Relaxed structures from a DFT study of interstitial O near the interface of SiO2 on the polar faces of Al0.25Ga0.75N

They can include metastable forms and reference structures, such as a clean host or a free molecule. Learned potentials proposed many of the starting structures, and made any amorphous part.

A periodic cell (Al40Ga118H12N150O147Si66, charge -2), relaxed in HSE06:
533
Lattice="11.0371 11.4701 0 -11.9201 11.4701 0 0.8757 -0.6175 24.9292" pbc="T T T"
N 2.292 8.836 0.339
N -2.979 7.194 0.489
N -9.179 8.848 0.454
N -3.461 18.671 0.494
N 3.326 5.771 0.648
Ga 4.234 9.303 0.647
N -6.853 11.074 0.602
N -2.079 4.164 0.676
N 0.177 6.461 0.69
N -6.05 7.937 0.698
N -2.523 15.652 0.699
N 5.792 16.346 0.743
N 2.853 17.196 0.73
N -0.284 17.928 0.723
N 1.045 3.412 0.845
N -3.682 10.338 0.847
N 7.741 10.378 0.804
N -5.685 16.375 0.753
N -1.105 1.155 0.938
N -0.704 9.574 0.853
N -10.04 11.896 0.877
N 1.439 11.881 0.865
N -1.539 12.622 0.934
N -4.693 13.387 0.881
N 6.764 13.36 0.857
N 3.662 14.152 0.946
N 0.589 14.873 0.872
N -1.178 21.045 0.853
N -7.782 14.182 0.959
Ga -3.457 5.408 1.241
Ga 1.959 7.062 1.24
Ga -1.169 7.722 1.233
Ga -7.382 9.307 1.224
N 4.538 11.03 1.216
Ga -1.651 19.192 1.242
Ga -0.321 4.715 1.329
Ga -4.25 8.526 1.312
Al -10.437 10.076 1.292
Al 1.096 10.058 1.285
Ga -8.175 12.337 1.325
Ga -3.908 16.907 1.275
Ga 1.478 18.51 1.28
Ga 2.804 4.024 1.398
Al 5.021 6.205 1.424
N 5.376 7.997 1.411
Ga 7.184 8.558 1.369
Al -1.974 10.868 1.44
Al 9.456 10.873 1.424
Ga -5.119 11.568 1.361
Ga 6.301 11.552 1.417
Ga 3.26 12.324 1.445
Ga -2.904 13.879 1.412
Ga 8.548 13.868 1.403
Ga 2.348 15.449 1.439
Ga -0.769 16.18 1.358
Al 4.583 17.639 1.378
Al 0.593 1.676 1.466
Al 0.162 13.123 1.47
Ga 5.443 14.619 1.506
Ga -6.007 14.66 1.52
N -3.445 5.461 3.233
N 1.976 7.019 3.233
N -1.202 7.727 3.21
N -7.369 9.236 3.224
N 1.1 9.99 3.202
N -1.624 19.192 3.22
N 0.666 21.464 3.205
N 0.63 1.657 3.325
N 2.798 4.006 3.342
N -0.309 4.705 3.274
N 4.987 6.108 3.331
N -4.316 8.493 3.256
N 7.273 8.53 3.319
N -2.036 10.805 3.31
N 9.46 10.815 3.302
N -5.143 11.558 3.307
N -8.193 12.333 3.292
N 0.177 13.121 3.333
N 8.538 13.901 3.345
N -0.75 16.169 3.299
N -3.885 16.928 3.261
N 4.568 17.699 3.279
N 1.538 18.499 3.262
N 6.402 11.603 3.369
N 3.224 12.414 3.396
N -2.946 13.883 3.355
N -6.002 14.661 3.425
N 5.461 14.688 3.418
N 2.361 15.499 3.371
Al 5.426 7.992 3.599
Ga 4.578 11.064 3.818
Ga 1.032 3.451 3.934
Ga -2.082 4.225 3.916
Al 3.264 5.752 3.929
Ga 0.179 6.491 3.865
Ga -2.961 7.227 3.887
Al -6.052 7.996 3.863
Al 2.353 8.755 3.943
N 4.089 9.245 3.86
Ga -0.693 9.509 3.856
Ga -3.814 10.279 3.916
Ga -6.904 11.03 3.919
Ga -9.972 11.809 3.875
Ga 1.496 11.801 3.921
Ga -1.598 12.604 3.931
Ga 9.88 12.606 3.92
Ga -7.801 14.145 3.94
Ga -2.532 15.691 3.933
Al 5.881 16.453 3.917
Al 2.823 17.238 3.914
Ga -0.27 17.961 3.881
Ga -3.39 18.705 3.926
Al 1.944 20.241 3.885
Ga -1.143 20.981 3.856
Ga 7.68 10.295 3.967
Ga -4.706 13.342 3.974
Ga 6.779 13.367 3.995
Ga 3.672 14.166 3.997
Ga 0.591 14.913 3.951
Al -5.602 16.435 3.953
N 5.509 7.943 5.744
N 3.218 5.752 5.832
N 0.171 6.441 5.848
N -2.961 7.249 5.842
N -6.063 8.033 5.776
N -0.731 9.517 5.805
N -9.981 11.815 5.823
N -5.574 16.409 5.842
N 5.886 16.456 5.816
N 2.795 17.242 5.819
N 1.965 20.217 5.814
N -1.14 20.988 5.812
N 0.994 3.447 5.87
N -2.038 4.223 5.867
N 2.29 8.7 5.867
N -3.862 10.309 5.873
N 7.639 10.319 5.917
N -6.882 11.011 5.886
N 4.622 11.098 5.89
N 1.479 11.808 5.859
N -1.607 12.585 5.867
N 9.88 12.591 5.861
N -4.726 13.3 5.91
N 6.764 13.345 5.928
N -7.808 14.12 5.884
N 3.672 14.157 5.93
N 0.556 14.92 5.884
N -2.471 15.68 5.88
N -0.241 17.924 5.858
N -3.361 18.701 5.874
Al 4.165 9.244 6.001
Al -0.3 4.695 6.445
Al 1.908 6.967 6.45
Ga -1.177 7.743 6.444
Al -7.334 9.258 6.446
Ga -2.055 10.784 6.443
Al 1.491 18.46 6.425
Ga 0.613 21.508 6.447
Ga 0.614 1.63 6.46
Ga 2.78 3.962 6.452
Ga -3.397 5.467 6.511
Ga 5.032 6.259 6.472
Ga -4.303 8.508 6.49
Ga 7.17 8.491 6.479
Ga 1.032 10.025 6.467
Ga 9.433 10.787 6.453
Al -5.156 11.555 6.482
Al 6.321 11.574 6.478
Ga -8.222 12.317 6.471
Ga 3.27 12.312 6.468
Ga 0.17 13.097 6.472
Ga -2.939 13.87 6.456
Ga 8.546 13.878 6.459
Ga -6.022 14.65 6.492
Ga 5.46 14.671 6.502
Ga 2.336 15.446 6.468
Al -0.734 16.17 6.453
Ga -3.835 16.933 6.523
Ga 4.574 17.724 6.499
Ga -1.606 19.216 6.462
N -0.301 4.66 8.333
N 4.196 9.219 8.278
N -0.735 16.138 8.341
N 1.493 18.435 8.334
N 0.649 1.58 8.409
N 2.808 3.905 8.389
N 1.92 6.937 8.357
N -1.212 7.766 8.396
N -7.298 9.23 8.363
N -10.41 10.095 8.42
N 1.047 10.089 8.423
N -2.046 10.765 8.383
N 9.448 10.773 8.391
N -5.162 11.573 8.38
N 6.333 11.589 8.383
N -8.248 12.351 8.432
N 3.22 12.361 8.444
N 0.195 13.056 8.416
N -2.946 13.853 8.378
N 8.541 13.86 8.38
N -6.055 14.687 8.45
N 2.364 15.399 8.404
N -1.633 19.24 8.412
N -3.445 5.444 8.468
N -6.416 6.249 8.498
N 5.067 6.228 8.489
N -4.348 8.48 8.459
N 7.153 8.477 8.464
N 5.425 14.707 8.456
N -3.879 16.908 8.48
Ga 2.427 8.773 8.824
Ga 0.102 6.456 8.927
Ga 4.561 10.997 8.931
Al -7.804 14.143 8.935
Al 3.674 14.147 8.929
Ga -0.322 17.932 8.936
Ga 1.943 20.234 8.909
Ga 1.031 3.391 9.029
Ga -2.065 4.165 9.018
Ga 3.295 5.67 9.008
Ga -3.823 10.279 8.994
Ga 7.653 10.28 8.979
Ga -6.917 11.038 9.017
Al -9.968 11.844 9.027
Al 1.499 11.831 9.009
Ga -1.616 12.57 8.964
Ga 9.868 12.576 8.964
Ga -4.713 13.377 9.018
Ga 6.766 13.377 9.017
Ga 0.591 14.861 9.034
Ga -2.504 15.634 9.015
Ga 2.84 17.156 9.034
Ga -2.969 7.237 9.098
Al -6.055 8.006 9.149
Al 5.413 8.016 9.078
Ga -0.704 9.528 9.062
Al -5.599 16.421 9.128
Al 5.88 16.422 9.14
Ga -3.407 18.71 9.098
Ga -1.147 21.005 9.059
N 2.365 8.691 10.784
N -7.837 14.189 10.775
N 3.642 14.188 10.776
N -2.048 4.106 10.932
N 0.147 6.483 10.854
N -3.79 10.287 10.914
N 7.688 10.289 10.906
N -1.627 12.58 10.87
N 9.856 12.588 10.871
N -2.483 15.568 10.928
N -0.283 17.953 10.863
N 1.914 20.163 10.852
N 0.988 3.307 10.978
N 3.206 5.714 10.999
N -2.95 7.238 11.041
N -6.95 11.017 11.009
N 4.528 11.006 10.974
N 1.517 11.838 10.961
N -9.938 11.856 10.987
N -4.666 13.379 10.969
N 6.814 13.382 10.966
N 0.553 14.772 10.981
N 2.764 17.192 11.021
N -3.383 18.705 11.046
Al 1.882 6.958 11.064
N -6.138 8.075 11.146
N 5.344 8.069 11.118
N -0.662 9.564 11.063
N -5.604 16.395 11.099
N 5.871 16.401 11.102
N -1.106 21.044 11.062
Al 1.435 18.422 11.162
Ga 3.325 12.426 11.353
Al 0.54 1.54 11.55
Ga -0.281 4.675 11.518
Ga -10.327 10.048 11.507
Ga 1.175 10.02 11.511
Ga -2.046 10.823 11.516
Ga 9.419 10.83 11.504
Ga -5.13 11.58 11.511
Ga 6.335 11.577 11.494
Ga -8.126 12.46 11.466
Al 0.103 13.001 11.536
Al -2.899 13.834 11.544
Al 8.574 13.836 11.543
Ga -0.718 16.136 11.514
Ga 2.745 3.897 11.638
Al 3.94 9.315 11.597
Ga -6.1 14.55 11.566
Ga 5.38 14.544 11.582
Ga -3.321 5.404 11.664
Ga -1.148 7.729 11.728
Ga -4.261 8.538 11.678
Ga 7.208 8.538 11.659
Al -7.537 9.33 11.667
Ga 2.309 15.35 11.652
Ga -3.758 16.872 11.657
Ga -1.594 19.202 11.73
Ga 4.969 6.222 11.776
Ga 4.531 17.682 11.804
O -6.831 13.465 13.03
O -8.718 9.687 13.133
O 2.663 9.665 13.071
O 4.695 13.536 13.054
O 0.226 0.939 13.163
H 2.796 3.778 13.162
H -0.958 7.84 13.249
O -0.202 12.43 13.16
O -2.607 13.603 13.239
O 8.872 13.606 13.236
H 2.36 15.265 13.178
H -1.365 19.317 13.247
O -0.108 5.136 13.259
O -4.985 11.396 13.282
O 6.483 11.391 13.268
O -0.531 16.597 13.254
O -2.792 5.267 13.387
O -3.951 8.921 13.447
O 7.522 8.915 13.432
O -3.217 16.706 13.376
O 4.966 6.064 13.615
O 4.532 17.522 13.639
O -2.39 11.043 13.713
O 9.065 11.043 13.743
Si 9.847 12.546 13.941
Si -1.616 12.552 13.935
Si -3.969 10.416 14.023
Si 7.481 10.404 14.02
Si -1.403 5.241 14.191
Si -1.83 16.687 14.182
Si -6.709 13.736 14.637
O 3.312 7.719 14.721
Si -8.429 9.25 14.711
Si 2.985 9.285 14.66
Si 4.797 13.782 14.651
O 2.839 19.137 14.719
O -5.533 14.871 14.794
O 5.947 14.939 14.821
O 4.324 10.138 14.876
Si 4.154 6.356 14.971
O -7.041 10.003 14.973
Si 3.715 17.801 14.996
O -8.183 14.179 15.137
O -1.313 4.011 15.235
O 3.008 5.227 15.242
O -1.388 6.55 15.186
O 3.314 14.171 15.182
O -1.735 15.459 15.226
O -1.82 17.998 15.17
O 2.579 16.67 15.28
O -0.843 1.462 15.472
O 6.881 10.45 15.54
O -1.279 12.916 15.473
O -4.52 10.499 15.554
O -6.316 12.475 15.555
O 5.232 12.526 15.556
O 1.164 3.235 15.68
O 0.735 14.679 15.713
Si 2.698 3.744 15.81
O -9.559 9.545 15.836
O 1.834 9.55 15.772
Si 5.349 10.946 15.823
O -3.718 5.587 15.935
Si -6.066 10.917 15.87
Si 2.268 15.192 15.859
O -4.154 17.024 15.903
Si -0.402 2.948 15.999
Si -0.835 14.4 16.008
Si -4.785 15.514 16.085
Si 6.698 15.546 16.115
O 5.073 6.532 16.338
Si -2.524 6.661 16.31
Si -2.963 18.107 16.285
O -6.405 6.533 16.361
O 8.649 8.236 16.514
O -2.856 8.25 16.547
O -0.594 9.656 16.648
O -0.97 21.07 16.63
O -3.765 14.447 16.744
O 7.722 14.475 16.755
Si 0.944 9.403 17.131
O -5.967 15.703 17.179
O 5.524 15.714 17.223
Si 0.552 20.835 17.168
Si 9.5 9.359 17.327
O 4.824 10.605 17.306
O 2.993 3.768 17.378
Si -2.03 9.386 17.368
O -6.516 10.587 17.379
O 2.539 15.235 17.433
O -0.832 3.033 17.574
O 8.664 10.729 17.584
O -1.283 14.491 17.575
Si 5.604 5.732 17.676
O -2.905 10.722 17.668
Si 5.165 17.213 17.706
O -2.443 17.625 17.74
O -1.998 6.173 17.762
O 1.068 7.955 17.902
O 0.663 19.387 17.936
Si -2.382 2.95 18.085
Si -2.834 14.408 18.08
O -10.054 10.523 18.239
O 1.412 10.565 18.181
O 6.933 6.25 18.496
O -4.545 6.264 18.532
Si 3.126 4.595 18.734
O 4.396 5.605 18.732
Si 2.703 16.057 18.791
O 3.954 17.092 18.758
O -2.03 20.361 18.83
O 1.823 5.536 18.917
Si -3.029 5.766 18.945
O -1.608 8.905 18.858
Si -6.539 11.027 18.931
Si 4.915 11.017 18.865
Si 8.042 11.479 18.9
O -3.024 13.039 18.895
O 8.448 13.03 18.863
Si -3.475 17.226 18.923
Si -3.454 11.498 19.003
O 1.397 16.989 19.017
O -2.859 4.152 19.08
O 6.471 11.336 19.064
O -7.442 12.366 19.105
O 4.083 12.384 19.131
O -3.321 15.613 19.061
Si 1.375 7.054 19.245
O -5.024 11.424 19.247
Si 0.954 18.517 19.305
O 4.404 9.718 19.714
Si 1.228 11.11 19.71
O 3.354 3.419 19.806
O -7.046 9.744 19.803
Si -10.25 11.079 19.763
O 1.679 12.641 19.943
O 2.986 14.889 19.86
O 2.102 1.15 19.979
O 2.609 7.774 19.994
O 2.189 19.259 20.032
O -0.308 10.904 20.127
Si -8.343 13.316 20.081
Si 3.166 13.305 20.121
O 0.1 6.862 20.245
Si -1.512 9.841 20.186
Si 9.948 9.819 20.164
O 8.625 10.734 20.225
O 11.164 10.872 20.161
O -2.557 6.495 20.299
O -2.821 10.761 20.299
O -2.985 17.933 20.278
O -0.332 18.359 20.3
Si -8.214 9.098 20.733
Si 3.24 9.097 20.663
O 2.095 10.228 20.739
O -9.371 10.224 20.808
Si -1.269 7.122 21.06
Si -1.736 18.581 21.077
O -1.37 8.719 21.317
O -1.878 20.182 21.309
O -7.568 13.358 21.49
O 6.442 8.175 21.579
O 3.868 13.281 21.567
O 5.429 11.223 21.742
O -6.136 11.22 22.115
O 3.617 8.724 22.207
O -7.836 8.665 22.255
Ga 6.416 9.875 22.349
O -1.372 6.472 22.568
Si 4.876 12.486 22.556
Si -6.669 12.642 22.607
O -1.861 17.941 22.582
Si 6.116 7.383 22.946
O 5.367 4.176 23.194
O 1.533 7.308 23.155
O -5.324 8.647 23.188
O 7.737 10.74 23.247
O -0.005 4.293 23.284
O 2.782 4.734 23.316
O 4.715 6.607 23.254
O 6.023 13.334 23.319
O 4.917 15.629 23.261
O -0.445 15.793 23.294
O 1.123 18.797 23.259
O -1.255 1.919 23.37
O -2.714 4.062 23.37
O -4.049 6.289 23.402
O 7.326 6.324 23.384
O -5.472 13.415 23.38
O -1.664 13.425 23.392
O -3.142 15.602 23.401
O 2.329 16.194 23.352
O 1.551 0.877 23.506
O 8.699 8.334 23.543
Si 2.639 8.4 23.507
O 1.195 12.383 23.53
O 4.272 18.066 23.541
O -2.707 8.371 23.559
O 1.92 9.865 23.64
Ga -5.45 10.386 23.55
O -1.128 10.405 23.624
O -3.71 10.926 23.584
Si 2.261 19.863 23.571
Ga 1.211 5.576 23.669
Si -2.505 6.787 23.685
O -9.457 9.879 23.684
O 10.318 10.36 23.667
O 3.823 11.857 23.68
O -7.795 12.151 23.741
Ga 6.575 15.107 23.724
Ga 0.767 17.057 23.707
Si -3.023 18.224 23.695
Si -1.27 3.462 23.791
Si 4.25 5.126 23.771
Si -1.706 14.968 23.816
Ga -4.905 15.206 23.757
Ga -0.191 0.596 23.899
Si -5.31 7.241 23.853
O 5.927 8.727 23.879
Ga -0.571 12.104 23.89
Si 3.783 16.541 23.862
Si -2.59 9.895 24.011
Si 8.829 9.856 23.98
Si 2.328 11.38 24.038
Si -9.196 11.43 24.053
H 1.941 2.768 24.751
H 0.123 9.061 24.764
H -3.86 12.739 24.787
H 7.56 12.704 24.765
H 1.497 14.227 24.778
H -0.359 20.522 24.764
H 4.619 13.515 24.861
H -6.798 13.593 24.878
